According to PBE+D3(BJ), a neutral W vacancy (next to 6 S) in W2S3Se (space group P3m1) (under +1% of biaxial strain in the (0001) plane, 24-atom cell) has an average nearest-neighbor outward relaxation at the defect site of 0.025 Å and a greatest distance moved by any host atom of 0.083 Å. According to PBEsol, the neutral Ga_Sb defect (site 2 of 2) in Ga5P2AsSb2 (space group #8) (30-atom supercell) has an average nearest-neighbor outward relaxation at the defect site of -0.158 Å and a greatest distance moved by any host atom of 0.216 Å. According to PBEsol, a neutral Al vacancy (site 1 of 3) in Sc4GaAl3N8 (space group Pm) (32-atom cell) has an average nearest-neighbor outward relaxation at the defect site of 0.176 Å and a greatest distance moved by any host atom of 0.215 Å. At the PBEsol level, the neutral V_Nb defect in Li2TaNbO6 (space group #146) (40-atom supercell) shows an average nearest-neighbor outward relaxation at the defect site of 0.277 Å and a greatest distance moved by any host atom of 0.667 Å. According to r2SCAN, the neutral V_Cl defect in rocksalt silver chloride (space group #225) (32-atom supercell) has an average nearest-neighbor outward relaxation at the defect site of -0.707 Å and a greatest distance moved by any host atom of 0.707 Å. According to PBE, the neutral V_Al defect (next to 2 Ni, 2 Rh and 4 Ru) in Ru3Rh2NiAl6 (space group #12) (24-atom supercell) has an average nearest-neighbor outward relaxation at the defect site of -0.040 Å and a greatest distance moved by any host atom of 0.093 Å. At the PBEsol level, the neutral V_N defect (3-fold site) in YAl2N3 (space group #36) (36-atom supercell) shows an average nearest-neighbor outward relaxation at the defect site of 0.004 Å and a greatest distance moved by any host atom of 0.081 Å. At the PBEsol level, the neutral Si_C defect in SiC (silicon carbide) (space group #139) (+2% biaxial strain in the (001) plane, 32-atom supercell) shows an average nearest-neighbor outward relaxation at the defect site of 0.176 Å and a greatest distance moved by any host atom of 0.177 Å.